ordered Hf0.5Zr0.5O2 in Pc, monoclinic, F_{O}–V_{O}, polar orthorhombic phase, Hf and Zr in alternate (001) planes, charge 0, spin 1/2, on the O site with 2 Hf and 1 Zr at a mean 2.11 Å and the O site with 2 Hf and 2 Zr at a mean 2.19 Å, about C1 symmetry, nucleus: Hf with 6 O at 2.07 to 2.38 Å, 3.27 Å from the atom with the most spin by HSE06 (remark: hardly checked against measurements for such a metal; the orbital term is left out, and may be large; the isotropic part lacks core polarization) -> ¹⁷⁷Hf A-tensor eigenvalue of smallest magnitude 1.80 MHz, principal component of A(¹⁷⁷Hf) with the second-largest magnitude -7.60 MHz, ¹⁷⁷Hf principal hyperfine coupling constant (largest in magnitude) -9.67 MHz
aqueous equilibrium [Al(C2H7O7P2)(H2O)4]²⁺ + H2O ⇌ [Al(C2H6O7P2)(H2O)5]⁺ + H⁺, ligand, in any protonation state: 1-hydroxyethane-1,1-diphosphonate by ωB97M-V/SMD//B3LYP-D4 with no outer waters and a literature proton hydration energy (remark: this method missed its lab check; the method's mean absolute error on like measurements is 4.1 log units) -> pKa (25 °C) -4.4, standard reaction Gibbs energy at 25 °C -25.2 kJ mol⁻¹
amorphous Al2O3 with 7.2 OH/nm², reaction O-H* + MoOCl4 → O-MoOCl3* + HCl at a full inhibitor layer of (dimethylamino)trimethylsilane (bound by SiMe3(NMe2) + H* → SiC3H9* + C2H7N; 2.7 per nm²), supercell area of 1.11 nm² by r²SCAN+rVV10 (remark: one patch of a glass that a learned potential made; the slab has a lower form) -> transition-state Bader charge of the reacting O atom -1.20 e, transition-state Bader charge of the reacting H atom 0.35 e, transition-state Bader charge of the reacting Mo atom 2.49 e, transition-state Bader charge of the reacting Cl atom -0.36 e
gas-phase reaction AsMe2(OSiMe3) → AsMe2 + OSiMe3 by CCSD(T)//PBE0-D3(BJ) (remark: not checked against measurements) -> bond-breaking enthalpy at 298 K 369.6 kJ mol⁻¹